Simulation summary

compound  symmetry  system  functional  remark  result
interstitial-type O defect near the boundary of non-crystalline HfO₂ on non-crystalline SiO₂  -  1.0 Å into the amorphous HfO2 from interface 2, bonded to 2 Hf + 1 O at charge +2, bonded to 2 Hf + 1 Si at charge -2, Fermi level at the VBM of amorphous HfO2, against O2 molecules  r²SCAN  one site in one model; the defect moves or rebonds away from this site; not converged with the cell's size; not checked against measurements  formation energy (q = -2) 3.19 eV
gaseous Zn(NH2)  -  name: amidozinc  binary-encounter-Bethe (BEB) theory on Hartree-Fock orbitals with an ωB97M-V threshold  this method missed its lab check  σ_max (total electron-impact ionization) 5.83 Å²
rupture of the Si–N linkage of the SiF₂-NH moiety in a ring-shaped silicon nitride model cluster, SiF₂NH(SiH₂NH), by HF in water  -  3 additional explicit water molecules, 1 M etchant, associative mechanism  ωB97M-V/SMD//B3LYP-D4  this method missed its lab check  relative electronic energy of the product complex (separated reactants set to zero) -209.0 kJ/mol
bare Ni(111) substrate  -  ordered monolayer of the thiol C10H5F17S (R-SH → RS* + ½ H2, R = 1H,1H,2H,2H-perfluorodecyl), packing density 2.75 molecules/nm², 1 per supercell  rev-vdW-DF2  this kind of calculation missed its lab check  coating thickness t (highest atom of the surface before coating to highest atom of the monolayer, H ignored) 11.9 angstrom
2H-tungsten(IV) sulfide  No. 194  Ta_W–Hᵢ pair, 2H polytype, at the measured lattice, charge 0, atom: Ta with 1 H at 1.91 Å and 6 S at 2.42 to 2.47 Å, part of the defect  r²SCAN  -  ground-state Bader charge of Ta 1.76 e
W(110) with 0.9 Cl per nm² on its terrace  -  etch step *WO + *Cl → WOCl(g) (the W is an adatom, and takes Cl from the terrace), 1.13 nm² cell  transition-state theory on r2SCAN+rVV10  not checked against measurements; a higher saddle may lie on the way; the products lie above the transition state; the saddle may be that of another motion  log10[k(25 °C)/s⁻¹] for crossing the barrier 8.9; log10[k(250 °C)/s⁻¹] for crossing the barrier 10.6; log10[k(600 °C)/s⁻¹] for crossing the barrier 11.5
Me-amd loss from adsorbed Al(Me-amd)(CH₃)₂, giving Al(CH₃)₂* + Me-amd*, on Al/Ru-terminated RuAl(110)  -  Me-amd: N,N'-dimethylacetamidinate  RPBE//rev-vdW-DF2  further bonds break past the saddle  barrier height from the adsorbed reactant to the transition state 0.04 eV; transition-state energy referenced to the vapor-phase reactant 0.08 eV
polar orthorhombic (Pca21) HfO₂ with Ca on 3.12% of the cation sites and Ta on 6.25% of the cation sites  -  no applied stress, one quasirandom Hf₂₉Ta₂CaO₆₄ supercell, single-domain homogeneous reversal by way of the T phase (P4_2/nmc)  r2SCAN+rVV10  -  transition-state cell volume normalised by the number of cation sites 33.21 Å³; theoretical VBM–CBM gap (at the transition state) 4.42 eV
3C-carborundum  -  Sn_C, q = +2, S = 2/2, without phonon–carrier scattering, n_def = 1×10²⁰ cm⁻³  r2SCAN + T-matrix and Boltzmann transport  this method missed its lab check on dopants that give free carriers; the defect's scattering is probably a little low; leaves out scattering by the defect's spin or reorientation; may not be converged in the phonon mesh; rough, as its electronic state depends on the k-points  phonon thermal conductivity at 300 K with defect-induced force-constant changes but no mass difference 211 W/mK
β-gallium sesquioxide  No. 12  Be_Ga–C_O pair, lowest-energy structure taken separately for each charge  HSE  not checked against measurements  lowest principal elastic dipole moment at charge +1 and EF = Ev (positive sign: defect expands the lattice) 0.2 eV; middle eigenvalue of the elastic dipole tensor, charge state +1, EF at the valence band maximum (positive for lattice expansion) 4.3 eV; P_max(q = +1, EF = E_VBM), largest eigenvalue of the elastic dipole tensor (positive = expansion) 9.8 eV
interstitial oxygen close to the interface between Al₂O₃ and Al₀.₂₅Ga₀.₇₅N(0001)  -  0.5 Å into the Al0.25Ga0.75N from interface 1, the Ga face, (0001), of Al0.25Ga0.75N against Al2O3, bonded to 1 Al + 3 Ga at charge +2, bonded to 1 Al + 2 Ga at charge -2, Fermi level at the VBM of Al0.25Ga0.75N, against O2 molecules  r²SCAN  one site in one model; includes a wider rearrangement of the stack; the defect moves or rebonds away from this site; not checked against measurements  formation energy (q = +2) -0.59 eV; formation energy (q = +1) -0.16 eV
α-cristobalite SiO2(101) with 4.9 single silanols per nm²  -  band of the Hf-O stretch of OH bonded to Hf and Zn (one mode per cell) at the reacting site after the step Hf-O-H* + ZnEt2 → Hf-O-ZnEt* + C2H6 (earlier: HfCl4 binds at O-H and loses Cl as HCl, then H2O replaces the grafted group's Cl with OH, releasing HCl (three times)), 1.6 nm² cell  r2SCAN+rVV10  the product may have lower forms  mean length of the bonds involved in the stretch 2.006 angstrom; k∥ (Cartesian, interatomic, along the bond) 15.9 eV/Å²; contrib. of named motion to band 59 %